Computed values

DFT (r2SCAN) run on amorphous Ga-Zn oxide (Ga:Zn = 1:2), O atom (bonded to 1 Ga and 3 Zn; to 1 Ga and 2 Zn without the defect; 3.07 Å from the defect) at an O vacancy (charge +2; the missing O was bonded to 2 Ga and 2 Zn; nearest metals Ga at 2.1 Å, Zn at 2.4 Å, Zn at 2.8 Å, Ga at 3.0 Å and Zn at 3.4 Å) (remark: such values missed their lab check; a learned potential made the glass; includes a lasting rearrangement of the glass) finished: oxygen-17 quadrupolar coupling C_Q = 1.49 MHz, electric-field-gradient (EFG) asymmetry η = 0.89
LAK on r²SCAN geometries run on amorphous InGaZnO4, O atom (bonded to 2 In and 2 Ga; 3.80 Å from the defect) at interstitial H (charge -1; as H on metal; nearest metals Ga at 1.9 Å, In at 1.9 Å, Ga at 3.2 Å, Ga at 3.2 Å and Ga at 3.4 Å) (remark: such values missed their lab check; a learned potential made the glass; usually not the lowest form at this charge; includes a lasting rearrangement of the glass) finished: oxygen-17 quadrupolar coupling C_Q = 2.53 MHz
PBEsol on HSE06 geometries run on 2H-aluminium nitride, C substituting for N (C_N), charge +2, spin 1/2, about Cs symmetry, nucleus: N with 1 C at 1.59 Å and 3 Al at 1.81 to 2.01 Å, 1.59 Å from the atom with the most spin (remark: this charge is never the stable one; the ground state is unsure) finished: a_iso(¹⁴N) = 0.60 MHz, axial part b of the ¹⁴N hyperfine interaction (A∥ = a_iso + 2b) = 5.75 MHz, e²Qq/h (¹⁴N) = 4.13 MHz, integrated spin magnetization in the atom's Voronoi volume = 0.104 electrons
RPBE//r²SCAN+rVV10 run on Si0.5Ge0.5(100)-(2×1), with one H on each dimer atom, after adsorbing 19.6 O per nm², reaction H2O(g) → O(surface) + H2(g), 1.23 nm² cell (remark: r2SCAN+rVV10 missed its lab check on metals; a rebuilt layer, which a real surface needn't reach; one random arrangement of the alloy) finished: coverage-averaged reaction energy, 0 → this coverage = -0.80 eV